low-density a-InGaZnO₄ model with ρ = 5.24 g·cm⁻³, Ga atom (bonded to 5 O; 3.93 Å from the defect) at an O vacancy holding one H (charge +1; as H on metal; the missing O was bonded to 1 In, 1 Ga and 1 Zn; nearest metals In at 2.1 Å, Zn at 2.4 Å, Ga at 3.3 Å, In at 3.5 Å and Zn at 3.7 Å)
functional: HSE06 on r2SCAN geometries
remark: such values missed their lab check; a learned potential made the glass; includes a lasting rearrangement of the glass
quadrupole coupling C_Q of ⁷¹Ga: 18.1 MHz

gas-phase reaction AlCl2(OtBu) → AlCl2(OH) + Me2C=CH2
functional: ωB97M-V//PBE0-D3(BJ)
remark: not checked against measurements
activation enthalpy at 298 K (one step): 232.4 kJ/mol
Gibbs energy of activation at 298 K and 1 bar (one step): 229 kJ/mol
Gibbs energy of activation at 500 K and 1 bar (one step): 227 kJ/mol
Gibbs energy of activation at 700 K and 1 bar (one step): 225 kJ/mol

AlH3F adsorbed on Al-terminated Al3Ta(110)
functional: r2SCAN+rVV10//rev-vdW-DF2
remark: the same calculation in rev-vdW-DF2 missed its lab check; some starts fell apart, so it may be short-lived
formation energy (against Al(s), HF(g) and H2(g)): -2.70 eV

wurtzite Al0.67Sc0.33N with Mg on 12.5% of the cation sites and compensating vacancies on 4.17% of the N sites, stress-free, one quasi-random Al26Sc16Mg6N46 cell
functional: HSE06 on r2SCAN+rVV10 geometries
remark: this method missed its lab check
calculated band gap (counting any defect levels): 2.3 eV

aqueous cleavage of the Si-O bond of Si(OPO(OH)2)(OSiH3)2-OSiH3 (a cluster model of SiO2) by water (helped by H3PO4), 3 further explicit waters, etchant at 1 mol/L, associative path
functional: ωB97M-V/SMD//B3LYP-D4
remark: this method missed its lab check
Gibbs energy barrier at 25 °C (largest rise from the reactants or any minimum reached first): 43.9 kJ/mol
log10 of the Eyring rate per bond in s⁻¹ (25 °C, 1 mol/L of etchant): 5.1
log10 of the second-order Eyring rate constant per bond in L mol⁻¹ s⁻¹ (25 °C, dilute limit): 5.3

Si-for-Hf substitution in a freestanding 1T-phase HfS₂ monolayer
functional: dielectric-dependent range-separated hybrid r2SCAN
most stable charge with Fermi level in mid gap: 0.00 e
highest stable charge: 2 e
lowest stable charge: -2 e

cubic Ag [Fm-3m], suspended (111)-oriented film, 2.37 nm in thickness,, 10 atomic layers
functional: RPBE on rescaled r2SCAN geometries
remark: not checked against measurements
excess energy over the bulk crystal (0 K): 0.052 eV/atom
excess energy per nominal surface area (0 K): 0.54 J/m²

Si0.5Ge0.5(100)-(2×1), with one H on each dimer atom, etch step (*Ge)(*GeH)(*Si)Si(OH) + H2O(g) → (*Ge)(*GeH)Si(OH)2 + *SiH (H2O breaking the Si-Si back bond), at the Si that starts bonded to O at 1.66, Si at 2.36, Ge at 2.40 and Ge at 2.47 Å, whose 2.36 Å bond breaks, 1.22 nm² cell
functional: r2SCAN+rVV10
remark: one random arrangement of the alloy
zero-point correction to the activation barrier (from the adsorbed state): -0.05 eV
zero-point correction to the transition-state energy (relative to the separated reactants): 0.03 eV
zero-point correction to the adsorption energy before reaction: 0.08 eV
zero-point correction to the reaction energy (from the separated reactants to the product): 0.02 eV